formula, symmetry, method, calculated Eg^dir (G0W0+SOC) [eV], "calculated ΔEg (direct minus fundamental, SOC-corrected G0W0) [eV]"
ordered Sr0.5Ca0.5O2, "C2, monoclinic", G₀W₀@r²SCAN (with r²SCAN's spin-orbit coupling added), 6.81, 0.53
monoclinic As2Se3, P21/c, G₀W₀@r²SCAN (with r²SCAN's spin-orbit coupling added), 2.41, 0.24